First-principles data

Formula  Symmetry  Case  Functional  Remark  Result
orthorhombic Co2Pd5Pt2Sn  Cmmm  -  r2SCAN meta-GGA  the magnetic order is undecided  largest local moment 2.27 μB; spontaneous magnetization 0.00 T; magnitude of the spin polarisation of the Fermi-level density of states 0.00 %; energy of the lowest non-ferromagnetic order relative to the ferromagnetic state -3 meV per magnetic atom
hexagonal Na2TcPb  P-6m2  -  PET-OMat, harmonic, on a structure that the potential relaxed and DFT didn't  -  minimum optical mode frequency at Γ from a machine-learning force field (MLFF, imaginary modes negative) 4 cm-1; MLIP highest zone-center phonon frequency without the non-analytical correction 249 cm-1; phonon ω_min over cell-doubling q (ML potential, < 0 if imaginary) 2 cm-1; MLIP minimum phonon frequency ω_min (negative if imaginary, otherwise 0) 0 cm-1; maximum phonon frequency (machine-learning potential) 249 cm-1; first moment of the normalised phonon DOS from a machine-learned potential 110 cm-1
tetragonal YMo5  P4/mmm  -  r2SCAN meta-GGA  -  calculated density 9.04 g/cm^3; ΔE vs. competing phases 198 meV atom⁻¹; cohesive energy (E_coh) 5.18 eV per atom; density of states at the Fermi level 0.72 per eV per atom
triclinic BaLaCuF7  P-1  -  r2SCAN meta-GGA  -  cell volume per atom 14.6 A^3/atom
Li7Ni2N3  P-3m1  -  r2SCAN meta-GGA  -  magnetic moment 0.00 μB per atom
tetragonal Ni3Cu4Si6  P-4m2  NM calculation  r2SCAN meta-GGA  -  heat of formation -0.07 eV per atom
orthorhombic Bi2Cd2Mn3In4Te8  Pmm2  -  r2SCAN+rVV10  -  heat of formation -0.37 eV per atom
tetragonal Ti2V3H  I-4m2  -  r2SCAN meta-GGA  -  largest local moment 1.30 μB; spontaneous magnetization 0.00 T; magnitude of the spin polarisation of the Fermi-level density of states 0.00 %; energy of the lowest non-ferromagnetic order relative to the ferromagnetic state -33 meV per magnetic atom